Computed values

Within ωB97X-D3(BJ), gaseous RuH(iPr-amd)(CO)2⁻ (doublet, anion of: dicarbonyl(N,N'-diisopropylacetamidinato)hydridoruthenium) is found to have a Hirshfeld charge on Ru of 0.22 e, a Hirshfeld charge of the lone H atom attached to the central Ru atom of -0.14 e, a Hirshfeld charge of the N,N'-diisopropylacetamidinate ligand of -0.47 e, an algebraically smallest Hirshfeld charge of an individual carbon monoxide ligand of -0.31 e, a highest net charge on an individual carbonyl ligand from Hirshfeld population analysis of -0.29 e and an unpaired spin population on ruthenium from Hirshfeld analysis of 0.55.